Measurements on Si (Fd-3m) find an electronic permittivity of 11.9 (optical frequency) and a refractive index of 3.49 (average index). type-I clathrate Si (space group Pm-3n) was studied in DFT-r2SCAN, where its optical dielectric constant equals 9.54, its ε_0 − ε_∞ equals 0.01, its optical index n equals 3.09, its birefringence Δn equals 0.000, its below-gap reflectance equals 0.261 and its electronic contribution to the polarizability equals 4.06 Å³ per formula unit. BaC₂ (space group C2/c, no. 15) was studied in DFT-r2SCAN, where its mean vibrational wavenumber of the Ba sublattice equals 84 cm-1 and its mean vibrational wavenumber of the C sublattice equals 480 cm-1.